Pb2CdO2Cl2 (C2/m, monoclinic) was studied in r2SCAN+rVV10, where its frequency of the lowest Γ-point optical mode equals 59 cm⁻¹, its max. Gamma-point phonon frequency (incl. LO/TO splitting) equals 522 cm⁻¹ and its smallest principal static dielectric constant equals 9.28.